DFT results

Q: What does r²SCAN ΔSCF give for amorphous InGaZnO4 of low density (4.75 g/cm³) (defect-free) (remark: such values missed their lab check; a learned potential made the glass)?
A: The change in the mean binding-energy difference O 1s less In 3d (relative to crystalline In2O3, highest of 8 quenched samples) is 0.21 eV, the 1σ spread of the change in the mean binding energy difference (O 1s − In 3d) across 8 quenched samples is 0.07 eV, the change in the mean binding-energy difference O 1s less Zn 2p (relative to crystalline ZnO, mean over 8 quenched samples) is -0.35 eV, the change in the mean binding-energy difference O 1s less Zn 2p (relative to crystalline ZnO, lowest of 8 quenched samples) is -0.46 eV, the change in the mean binding-energy difference O 1s less Zn 2p (relative to crystalline ZnO, highest of 8 quenched samples) is -0.22 eV and the 1σ spread of the change in the mean binding energy difference (O 1s − Zn 2p) across 8 quenched samples is 0.09 eV.

Task: estimate the r²SCAN ΔSCF result for amorphous In-Ga-Zn-O (In:Ga:Zn = 4:1:1) (defect-free, quenched sample 3) (remark: such values missed their lab check; a learned potential made the glass).
Answer: change in mean BE(O 1s) − mean BE(In 3d) vs. crystalline In2O3 -0.09 eV, average O 1s − Ga 2p core-level binding energy difference minus that of crystalline β-Ga2O3 -0.42 eV and change in mean BE(O 1s) − mean BE(Zn 2p) vs. crystalline ZnO -0.69 eV